First-principles data

| formula | case | theory | remark | result |
|---|---|---|---|---|
| SiHI2 adsorbed on CsCl-type RuSi(110), Ru/Si termination, I precoverage 5.1 nm⁻² | 0.97 nm² cell | r2SCAN+rVV10//rev-vdW-DF2 | the same calculation in rev-vdW-DF2 missed its lab check on clean surfaces | reaction energy to form it from the gases HI, SiH4 and H2 -2.07 eV; change in adsorbate binding energy from the clean surface (positive = weakened, negative = strengthened) 1.57 eV |
| O interstitial near the interfaces of a Hf0.5Zr0.5O2/SiO2/Si(001) gate stack | 0.3 Å into the amorphous Hf0.5Zr0.5O2 from interface 2, the first interface of SiO2 with Hf0.5Zr0.5O2, bonded to 1 Hf + 1 O + 1 Zr at charge 0, bonded to 1 Si + 1 Zr at charge -2, Fermi level at the VBM of Si, against O2 molecules | r2SCAN meta-GGA | one site in one model; the defect moves or rebonds away from this site; not checked against measurements | formation energy for a defect charge of -2 -1.44 eV |
| Cl interstitial in amorphous Ga-Zn-O (Ga:Zn = 5:1) | mean over sites, Fermi level at the conduction band minimum, against ½Cl2 | HSE06 (relaxed in HSE06) | a learned potential made the glass; not checked against measurements | energy of formation for charge state -1 -1.15 eV |
| near-interface W vacancy in the amorphous HfO2/monolayer WSe2 stack | 3.2 Å into the monolayer WSe2 from interface 1, at a site bonded to 6 Se, Fermi level at the VBM of monolayer WSe2, against bcc W | r2SCAN+rVV10 | one site in one model; the defect moves or rebonds away from this site; not checked against measurements | formation energy for a defect charge of +2 4.51 eV |
| CH2C(N)NC* on Al/Ru-terminated RuAl(110) | - | optB88-vdW//rev-vdW-DF2 | the same calculation in rev-vdW-DF2 missed its lab check | reaction energy to form it from the gases CH4, NH3 and H2 4.05 eV |
| an O vacancy near the interface of amorphous ZrO2 on amorphous SiO2 | 1.3 Å into the amorphous ZrO2 from interface 2, at a site bonded to 3 Zr, Fermi level at the VBM of amorphous ZrO2, against O2 molecules | HISS | one site in one model; not checked against measurements | formation energy for a defect charge of +1 1.39 eV; formation energy for a defect charge of 0 5.83 eV |
| Rh(MeCp) adsorbed on Rh(100) | - | rev-vdW-DF2 | this method missed its lab check; a ligand is bound by another atom than usual; an adsorbate's ring lies on the surface, and has nearly left its metal | formation energy (reference species: Rh(s), CH4(g), H2(g)) 4.58 eV |
| HCOO adsorbed on Ru(0001) with a precoverage of 5.9 CO nm⁻² | 1.02 nm² cell | rev-vdW-DF2 | this method missed its lab check on clean surfaces | reaction energy to form it from the gases H2O, CH4 and H2 0.63 eV; change in adsorbate binding energy from the clean surface (positive = weakened, negative = strengthened) -0.04 eV |
| In vacancy near the pseudomorphic In0.5Ga0.5As/InP(001) interface | 8.1 Å into the In0.5Ga0.5As from interface 1, at a site bonded to 4 As, Fermi level at the VBM of In0.5Ga0.5As, against tetragonal In | r2SCAN meta-GGA | one site in one model; the defect moves or rebonds away from this site; not converged with the cell's size; not checked against measurements | formation energy for a defect charge of +1 3.08 eV |
| V_O near the a-La2O3/a-HfO2 interface | 1.5 Å into the amorphous La2O3 from interface 2, at a site bonded to 1 Hf + 2 La, Fermi level at the VBM of amorphous La2O3, against O2 molecules | HSE06 hybrid DFT | one site in one model; not checked against measurements | formation energy for a defect charge of +1 2.66 eV; formation energy for a defect charge of 0 6.65 eV |
| oxygen vacancy (V_O) close to the interface of gallium-terminated GaAs(001) with HfO2 | 0.4 Å into the amorphous HfO2 from interface 2, the lower cation-terminated (001) face of GaAs against HfO2, at a site bonded to 2 Ga + 1 Hf, Fermi level at the VBM of GaAs, against O2 molecules | HSE06 hybrid DFT | one site in one model; a lower structure may be missing; not checked against measurements | formation energy for a defect charge of +2 3.82 eV |
| As vacancy close to the interface between Al2O3 and the cation-terminated (001) surface of In0.5Ga0.5As | 2.0 Å into the In0.5Ga0.5As from interface 1, the upper cation-terminated (001) face of In0.5Ga0.5As against Al2O3, at a site bonded to 2 Ga + 2 In, Fermi level at the VBM of In0.5Ga0.5As, against grey As | HSE06 hybrid DFT | one site in one model; includes a wider rearrangement of the stack; not checked against measurements | formation energy for a defect charge of +1 0.88 eV; formation energy for a defect charge of 0 1.58 eV; formation energy for a defect charge of -1 2.14 eV; formation energy for a defect charge of -2 4.07 eV |